First-principles data

We ran transition-state theory on HSE06//r2SCAN+rVV10 with r2SCAN+rVV10's prefactor on a lone aluminum adatom on monolayer WSe₂ (remark: the same calculation in r2SCAN+rVV10 missed its lab check on barriers; the program warned about an electronic state; only a scale, as the barrier is under 3 kT) and found that its rate per path of hopping in the easiest direction (250 °C) is 2e+11 s⁻¹ and its rate per path of hopping in the easiest direction (400 °C) is 3.9e+11 s⁻¹.
We ran transition-state theory on r2SCAN+rVV10 with rev-vdW-DF2's prefactor on an isolated Sb atom on pristine W₂N(001) (tetragonal, prototype β-Mo₂N) (remark: this method missed its lab check on barriers; the slab's magnetism may be an artefact; the surface is metastable, as it has a lower form) and found that its rate per path of hopping in the easiest direction (25 °C) is 4.3e-19 s⁻¹, its rate per path of hopping in the easiest direction (100 °C) is 7.2e-13 s⁻¹, its rate per path of hopping in the easiest direction (250 °C) is 9.1e-06 s⁻¹ and its rate per path of hopping in the easiest direction (400 °C) is 0.079 s⁻¹.
We ran transition-state theory on PBEsol with r2SCAN+rVV10's prefactor on an isolated Pt atom adsorbed on 1L-MoS₂ at +1.5% biaxial strain (remark: the same calculation in r2SCAN+rVV10 missed its lab check on barriers) and found that its rate per path of hopping in the easiest direction (25 °C) is 1.5 s⁻¹, its rate per path of hopping in the easiest direction (100 °C) is 430 s⁻¹, its rate per path of hopping in the easiest direction (250 °C) is 280000 s⁻¹ and its rate per path of hopping in the easiest direction (400 °C) is 1e+07 s⁻¹.
We ran transition-state theory on RPBE with r2SCAN+rVV10's prefactor on one adsorbed Sn atom on an Os(0001) substrate (remark: the same calculation in r2SCAN+rVV10 missed its lab check on barriers) and found that its rate per path of hopping in the easiest direction (25 °C) is 3.2e+10 s⁻¹ and its rate per path of hopping in the easiest direction (100 °C) is 6.9e+10 s⁻¹.
When a single Mg adatom on 4H-SiC(0001), with one H on each top Si atom is calculated with transition-state theory on r2SCAN+rVV10 (remark: this method missed its lab check on barriers; a barrier under about 0.01 eV isn't resolved; the prefactor is assumed, and may be tenfold off; only a scale, as the barrier is under 3 kT), the rate per path of hopping in the easiest direction (25 °C) is 4.7e+12 s⁻¹, the rate per path of hopping in the easiest direction (100 °C) is 6.3e+12 s⁻¹, the rate per path of hopping in the easiest direction (250 °C) is 9.3e+12 s⁻¹ and the rate per path of hopping in the easiest direction (400 °C) is 1.2e+13 s⁻¹.
We ran transition-state theory on r2SCAN+rVV10 with RPBE's prefactor on a single Au adatom on Ni(100) (remark: this method missed its lab check on barriers) and found that its rate per path of hopping in the easiest direction (25 °C) is 56 s⁻¹, its rate per path of hopping in the easiest direction (100 °C) is 7100 s⁻¹, its rate per path of hopping in the easiest direction (250 °C) is 1.8e+06 s⁻¹ and its rate per path of hopping in the easiest direction (400 °C) is 3.8e+07 s⁻¹.
We ran transition-state theory on PBEsol with r2SCAN+rVV10's prefactor on a single adsorbed nickel atom on (0001)-oriented ruthenium strained 1.5% in biaxial tension (remark: not checked against measurements) and found that its rate per path of hopping in the easiest direction (25 °C) is 1e+07 s⁻¹, its rate per path of hopping in the easiest direction (100 °C) is 1.3e+08 s⁻¹, its rate per path of hopping in the easiest direction (250 °C) is 2.5e+09 s⁻¹ and its rate per path of hopping in the easiest direction (400 °C) is 1.3e+10 s⁻¹.
When a single Sb adatom on bare WC(0001), ending in W is calculated with transition-state theory on r2SCAN+rVV10 (remark: this method missed its lab check on barriers), the rate per path of hopping in the easiest direction (25 °C) is 19000 s⁻¹, the rate per path of hopping in the easiest direction (100 °C) is 730000 s⁻¹, the rate per path of hopping in the easiest direction (250 °C) is 4.7e+07 s⁻¹ and the rate per path of hopping in the easiest direction (400 °C) is 4.8e+08 s⁻¹.